Calculations on Ca₄BiSeSI in I4̄m2 with PET-OMAD-S (machine-learned potential) (remark: doubtful: the cell and its end members may not have kept one structure) yield an energy of mixing ΔE_mix (reference states: Ca₄BiSe₂I and Ca₄BiS₂I, both in space group I4/mmm) of -2.073 meV/atom.